With DFT-HSE06, we obtain for oxygen interstitial near the heterointerface of an amorphous HfO$_2$ film on amorphous In$_3$GaZn$_2$O$_8$ (z = 5.4 Å into a-In$_3$GaZn$_2$O$_8$ (z = 0 at interface 2), nearest bonded atoms 2 O at q = +2, 2 In and 1 Zn at q = -2) (remark: one site in one model; the defect moves or rebonds away from this site; its depth differs with its charge) an integrated spin density in charge state -1 of 1 Bohr magnetons, a nearest-neighbor distance of the O atom, to Zn, charge state -1 of 1.953 angstrom, an IAO charge of the O atom, charge state -1 of -0.93 e and a maximum on-site spin moment from Hirshfeld partitioning, on O, charge state -1 of 0.47 Bohr magnetons.
With r2SCAN+rVV10, we obtain for a surface Ta atom (bonded to H and 10 Ta, and to N of the adsorbate; 0.1 Å above the adsorbate-free surface's top heavy atom) beside the adsorbed product of the step N2H4 → NHNH2* + H* (N2H4 dissociates at a bond to H) on adsorbate-free Ta (110) facet (adsorption density 0.81 nm⁻²) (remark: the product may have lower forms) a bond distance R(Ta–H) of 2.01 angstrom, a min. Ta-Ta bond distance of 2.82 angstrom, a maximum Ta–Ta bond length of 3.45 angstrom and a Ta–N bond length to the adsorbate of 2.22 angstrom.
Calculations on the reaction Sc(Me-amd)3* → Sc(CH3NC(CH3)NCH2)(Me-amd)2* + H* on Al/Sc-terminated Al3Sc(111) precovered with 10.3 Sc per nm² (2.03 nm² cell, Me-amd: N,N'-dimethylacetamidinate) with optB88-vdW//rev-vdW-DF2 (remark: the same calculation in rev-vdW-DF2 missed its lab check on clean surfaces' barriers; the surface itself rearranges; the barrier may be too high, as the path starts above the reactants' lowest state) yield an activation energy (E$_a$) relative to the adsorbed reactant state of 0.68 eV.
Calculations on a Zn atom (bonded to 5 O; to 4 O without the defect; 2.67 Å from the defect) at interstitial H (charge -1; as a hydroxyl; nearest metals Zn at 2.5 Å, In at 2.5 Å, Zn at 2.6 Å, In at 2.7 Å and Zn at 2.7 Å) in amorphous In-Zn-O with In:Zn = 1:3 with LAK on r2SCAN geometries (remark: such values missed their lab check; a learned potential made the glass; it may ionize in a larger cell; metals trap two of the electrons, and in HSE06 such forms are almost never as stable as charge +1) yield an electric quadrupole interaction constant C_Q(⁶⁷Zn) of 26.8 MHz.
With r2SCAN+rVV10, we obtain for a freestanding (0001)-oriented film of wurtzite GaN (P63mc, 6 cation layers thick) (2×2 slab, positive and negative faces covered with NH$_2$⁻ and H⁺, respectively, at 4 per 35 Å² each) (remark: not checked against measurements; unsure, as the film's gap is nearly or fully closed in r2SCAN+rVV10; rough) an E(triplet) − E(singlet) of 1.1 eV.
Calculations on an O atom (bonded to 3 In; 3.04 Å from the defect) at an O vacancy with one H 4.0 Å away (charge -1; as H on metal; the missing O was bonded to 4 In; the metals nearest to the vacant site are In at 1.7 Å, In at 1.9 Å, In at 2.0 Å, Zn at 3.7 Å and Ga at 3.8 Å) in amorphous InGaZnO_x (In/Ga/Zn molar ratio 4/1/1) with LAK on r2SCAN geometries (remark: such values missed their lab check; a learned potential made the glass; metals trap two of the electrons, and in HSE06 such forms are almost never as stable as charge +1) yield a ¹⁷O QCC (C_Q) of 5.21 MHz.
Calculations on a surface O atom (bonded to 2 Al, and to Ga of the adsorbate; accepting an H bond from O; 0.1 Å above the adsorbate-free surface's top heavy atom) beside the adsorbed product of the step O-H* + Ga2Cl6 → O-Ga2Cl5* + HCl on hydroxylated α-Al$_2$O$_3$ (0001) facet with bridge-bonded OH at a surface concentration of 15.3/nm² (adsorption density 0.73 nm⁻²) with PBEsol ΔSCF on r2SCAN+rVV10 geometries (remark: its lab check passed, but had no case like this; the product may have lower forms) yield an O 1s BE (vs. E$_{vac}$ of the adsorbate-free surface, one-point calibration to experiment) of 534.33 eV and an O 1s BE shift from the substrate signal of -0.01 eV.
Calculations on the band of the Si-O stretch of OH bonded to Si (one mode per cell) at the reacting site after the step O-H* + SiMe3(NMe2) → O-SiMe3* + HNMe2 on β-Si$_3$N$_4$(0001) (OH: 6.0 nm⁻², NH: 6.0 nm⁻²) (slab model with a cell area of 1.5 nm²) with rev-vdW-DF2 (remark: such values missed their lab check in r2SCAN+rVV10; the product may have lower forms) yield a ν̃_harm of 888 cm-1.